Calculated properties

Task: estimate the CCSD(T)//PBE0-D3(BJ) result for the gas-phase reaction SnI → Sn + I (remark: spin-orbit coupling is treated only roughly).
Answer: bond dissociation energy at 298 K (as an enthalpy) 246.7 kJ mol⁻¹

Task: estimate the PBEsol ΔSCF on r²SCAN+rVV10 geometries result for an N atom (bonded to 2 C, and to Si of the surface) of intact adsorbed pyridine on amorphous Si$_3$N$_4$ (NH$_2$: 4.3 nm⁻², NH: 4.3 nm⁻²) (surface coverage 0.86 nm⁻²) (remark: its lab check passed, but had no case like this; one small patch, and a learned potential made the glass; the surface is metastable, as it has a lower form; less sure, as electrons probably drifted into a level that the hole pulls down).
Answer: N 1s XPS binding energy referred to the vacuum level of the surface before adsorption and calibrated to a single measured peak 404.18 eV and N 1s CLS relative to the substrate component 3.02 eV